Simulation summary

- CHF<sub>3</sub> (P6<sub>3</sub>), at 3 GPa: HSE06+D3 m<sub>e</sub>* 3.65 m_0
- cubic CsPbBr3 (Pm-3m), -0.5% uniaxial strain along [110]: PBEsol m<sub>e</sub>* 0.19 m_0